Calculations on WNbIrPt (Pmm2, no. 25) with PBE yield an enthalpy of formation of -0.41 eV per atom.

Calculations on ZnCdGa4Se8 (C2) with PBEsol yield an enthalpy of formation of -0.58 eV per atom.